Computed values

r2SCAN+rVV10 predicts that polar orthorhombic (space group No. 29) Hf<sub>0.5</sub>Zr<sub>0.5</sub>O<sub>2</sub> with Y on 6.25% of cation sites, compensating V_O on 1.56% and uncompensated V_O on 3.12% of O sites (stress-free, one quasi-random Hf15Zr15Y2O61 cell, uniform polarization reversal through the tetragonal structure) has a volume per cation at the transition state of 33.75 Å^3 and a calculated bandgap (at the transition state) of 1.35 eV.
PBEsol + Boltzmann transport with a constant mean free path predicts that CsCl-type ScPd (r2SCAN structure) (remark: the same calculation in r2SCAN missed its lab check) has a low-field ordinary Hall constant at 295 K (positive if hole-like) of -0.605 ×10⁻¹⁰ m³/C.
rev-vdW-DF2 gives the reaction cyclo[C(CH(CH2)(CH3))CHCC(CH3)(O)CHCH]* → cyclo[C(CH(CH2)2)CHCC(CH3)(O)CHCH]* + H* on Ru(10-15) a carbon-hydrogen distance in the activated complex (bond being broken) of 1.56 angstrom, an imaginary frequency of the transition state (magnitude, rigid slab) of 962 1/cm, a net QTAIM charge on the adsorbate in the transition state of -1.44 e and a zero-point energy correction to the forward activation energy of -0.17 eV.
PBEsol with a finer k-mesh on r2SCAN+rVV10 geometries predicts that a short-circuited thin-film capacitor of (001)-oriented P4mm BaTiO<sub>3</sub> contacted by the RuO<sub>2</sub> planes of two SrRuO<sub>3</sub>(001) electrodes (17 cation planes thick, ending in BaO, cubic perovskite SrRuO3 strained to fit the film, abrupt single-domain model, with Ca in place of all the outermost cations at its top interface, polarized toward the top interface) (remark: the same calculation in HSE06 missed its lab check; sensitive to spin; a band edge may be pinned at the Fermi level) has a conduction-band offset from the electrode Fermi level (P away from the interface) of 0.81 eV, a Schottky barrier for electrons Φ<sub>Bn</sub> (P toward the contact) of 0.15 eV, a Φ<sub>p</sub> (P pointing away from the interface) of 0.99 eV and a φ<sub>Bp</sub> at the interface where P points from the film into the electrode of 1.65 eV.